First-principles data

Crystal; Space group; Method; Remark; Volume [Å³/atom]
rhombohedral FeRu; R-3m, No. 166; DFT (LDA); "not the ground state; doubtful"; 11.6